First-principles data

According to PBEsol+DMFT, H_i[0] in RuAgBi2O6 (R3) (30-site supercell) has a largest paramagnetic-state d-shell local moment at long times of 2.360 μB and a largest instantaneous d-electron local moment of 2.668 μB.
According to r2SCAN meta-GGA, D0a NbNi3 has a mean density of states in a window of roughly ±0.2 eV centred on EF of 0.627 states/eV per atom.
At the DFT-LDA level, Sb_Sn (site 4 of 5) in ordered Sn0.625Ge0.375O (Pmm2) (1 in every 10 substituted) (remark: doubtful: it includes the strain energy of another functional's geometry) shows a substitutional energy of 1.17 eV.
According to HISS+SOC, the (001) surface of Sn4OF6 (P212121) (8.0 Å film) has an ionization potential (IP) of 6.77 eV.